aqueous cleavage of the Si-Si bond of Si(SiH3)(PH2)(OH)-SiH3 (a cluster model of silicon with phosphorus) by F⁻, 3 additional explicit H₂O, etchant at 1 mol L⁻¹, associative reaction path / ωB97M-V/C-PCM//B3LYP-D4 (remark: this method missed its lab check) / Gibbs free energy of the product complex relative to the separated reactants at 25 °C: -65.3 kJ mol⁻¹
Si–Ge bond cleavage in Si(GeH3)(OH)2-GeH3 (a cluster model of SiGe) by aqueous F⁻ in the presence of NH4⁺, 3 more waters included explicitly, 1 mol dm⁻³ etchant with its components already associated, proceeds associatively / r2SCAN-D4/SMD//B3LYP-D4 (remark: this method missed its lab check) / Gibbs free energy of the product complex relative to the separated reactants at 25 °C: -78.3 kJ mol⁻¹
cleavage of the Si–Ge bond by aqueous F⁻ in the SiH2F-GeH3 cluster model of SiGe, 3 additional explicit H₂O, etchant at 1 mol L⁻¹, associative reaction path / r2SCAN-D4/SMD//B3LYP-D4 (remark: this method missed its lab check) / Gibbs free energy of the product complex relative to the separated reactants at 25 °C: -85.9 kJ mol⁻¹
the aqueous cleavage of the Ga-As bond of Ga(OH)2(H2O)-AsH2 (a cluster model of GaAs) by H3PO4, 4 further explicit waters, etchant at 1 mol/L, a path on which the metal first binds the new group / PBE0-D3(BJ)/SMD//B3LYP-D4 (remark: this method missed its lab check; includes the metal's uptake of water; the metal may hold too few waters) / Gibbs free energy of the product complex relative to the separated reactants at 25 °C: -14.3 kJ mol⁻¹
aqueous cleavage of the Si-P bond of SiH2(OH)-PH2 (a cluster model of phosphorus-doped silicon) by F⁻, 3 additional explicit H₂O, etchant at 1 mol L⁻¹, associative reaction path / ωB97M-V/C-PCM//B3LYP-D4 (remark: this method missed its lab check) / Gibbs free energy of the product complex relative to the separated reactants at 25 °C: -46.3 kJ mol⁻¹
the aqueous cleavage of the Si-O bond of Si(OH)3-OH by H3PO4, 3 further explicit waters, etchant at 1 mol/L, associative path / PBE0-D3(BJ)/SMD//B3LYP-D4 (remark: this method missed its lab check) / Gibbs free energy of the product complex relative to the separated reactants at 25 °C: 5.2 kJ mol⁻¹
aqueous cleavage of the B-N bond of B(NH2)(OH)-NHB(NH2)2 (a cluster model of boron nitride) by F⁻, 3 additional explicit H₂O, etchant at 1 mol L⁻¹, associative reaction path / ωB97M-V/SMD//B3LYP-D4 (remark: this method missed its lab check) / Gibbs free energy of the product complex relative to the separated reactants at 25 °C: 32.0 kJ mol⁻¹
HF attack on a Ga(OH)2(H2O)-PH2 cluster representing GaP with Ga–P bond rupture in aqueous medium, no further explicit waters, etchant at 1 mol/L, a path on which the metal first binds the new group / ωB97M-V/C-PCM//B3LYP-D4 (remark: this method missed its lab check; includes the metal's uptake of water; the metal may hold too few waters) / Gibbs free energy of the product complex relative to the separated reactants at 25 °C: -38.2 kJ mol⁻¹
cleavage of the Si-Si bond in the Si model cluster Si(OH)3-SiH3 by HO2⁻ in aqueous solution with retention of the anion's O-O bond, 3 additional explicit H₂O, etchant at 1 mol L⁻¹, associative reaction path / PBE0-D3(BJ)/SMD//B3LYP-D4 (remark: this method missed its lab check) / Gibbs free energy of the product complex relative to the separated reactants at 25 °C: -78.4 kJ mol⁻¹
Si–Si scission by F⁻(aq) at SiHF-Si in a Si(100) cluster model (edge site, H-terminated Si10 cage), 3 additional explicit H₂O, etchant at 1 mol L⁻¹, associative reaction path / r2SCAN-D4/SMD//B3LYP-D4 (remark: this method missed its lab check) / Gibbs free energy of the product complex relative to the separated reactants at 25 °C: -70.1 kJ mol⁻¹
Si-Si bond cleavage in SiH2(OH)-Si(SiH3)3 (a cluster model of silicon) by F⁻ in aqueous solution, 3 additional explicit H₂O, etchant at 1 mol L⁻¹, associative reaction path / PBE0-D3(BJ)/SMD//B3LYP-D4 (remark: this method missed its lab check) / Gibbs free energy of the product complex relative to the separated reactants at 25 °C: -33.6 kJ mol⁻¹
the aqueous cleavage of the Si-N bond of SiH(NH2)2-NHSiH3 (a cluster model of hydrogen-rich nitride or polysilazane) by water (helped by H3PO4), 3 further explicit waters, etchant at 1 mol/L, associative path / ωB97M-V/SMD//B3LYP-D4 (remark: this method missed its lab check) / Gibbs free energy of the product complex relative to the separated reactants at 25 °C: -96.2 kJ mol⁻¹
the aqueous cleavage of the In-As bond of In(OH)2(H2O)-AsH2 (a cluster model of InAs) by HBr, 3 further explicit waters, etchant at 1 mol/L, its parts already together, a path on which the metal first binds the new group / ωB97M-V/C-PCM//B3LYP-D4 (remark: this method missed its lab check; includes the metal's uptake of water; the metal may hold too few waters) / Gibbs free energy of the product complex relative to the separated reactants at 25 °C: -18.1 kJ mol⁻¹
aqueous cleavage of the Ge-Ge bond of Ge(GeH3)(OH)2-GeH3 (a cluster model of germanium) by F⁻ with NH4⁺, 3 more waters included explicitly, 1 mol dm⁻³ etchant with its components already associated, proceeds associatively / r2SCAN-D4/SMD//B3LYP-D4 (remark: this method missed its lab check) / Gibbs free energy of the product complex relative to the separated reactants at 25 °C: 25.6 kJ mol⁻¹
rupture of the Si–N bond of Si(NH2)3-NHSiH3 (a model cluster for silicon nitride) by a water molecule with the aid of the F⁻ anion in aqueous solution, 3 additional explicit H₂O, etchant at 1 mol L⁻¹, associative reaction path / LC-ωPBE-D3(BJ)/SMD//B3LYP-D4 (remark: this method missed its lab check) / Gibbs free energy of the product complex relative to the separated reactants at 25 °C: -12.5 kJ mol⁻¹
aqueous reaction in which a water molecule cleaves the B-O bond of B(OH)2-OSi(OH)3 (model cluster for borosilicate glass), associative mechanism, in pure water, 3 extra water molecules treated explicitly / ωB97M-V/C-PCM//B3LYP-D4 (remark: this method missed its lab check) / Gibbs free energy of the product complex relative to the separated reactants at 25 °C: 13.8 kJ mol⁻¹